DFT results

TiAgGa in P6₃/mmc / rSCAN / enthalpy of formation: -0.19 eV atom⁻¹
Ga₂CrTeO₈ in Cmmm / PBEsol / enthalpy of formation: -1.66 eV atom⁻¹
Ag₂CuGa₂ in I4mm / vdW-DF3-opt1 / enthalpy of formation: 0.00 eV atom⁻¹
BaMn3O4 in Cmmm / PBEsol / enthalpy of formation: -1.67 eV atom⁻¹
Mg₂ZnSb₂ in P3m1 / PET-MAD-S 1.6 (machine-learned potential) / enthalpy of formation: -0.35 eV atom⁻¹
Al₂Ga₂Se₃Te₃ in P2/m / MS-B86bl (remark: doubtful: it includes the strain energy of another functional's geometry) / enthalpy of formation: -0.40 eV atom⁻¹
CsKCa2Bi2 in P4mm / TPSS (remark: doubtful: it includes the strain energy of another functional's geometry) / enthalpy of formation: -0.74 eV atom⁻¹
TiSn₃SSe₇ in P3m1 / HSE06+D3(BJ) (remark: doubtful: it includes the strain energy of another functional's geometry) / enthalpy of formation: -0.64 eV atom⁻¹